Computed values

* La2Rh3Ge (space group R-3m, #166), neutral rhodium-on-germanium antisite defect, relative to the pure elements, supercell of 24 atoms: SevenNet-l3i5 (machine-learned potential) formation energy E_f 0.93 eV
* Mo2CrPtN (space group P4/mmm, #123), neutral molybdenum-on-platinum antisite defect, relative to the pure elements, supercell of 30 atoms: SOGGA11 (remark: doubtful: it includes the strain energy of another functional's geometry) formation energy E_f 0.89 eV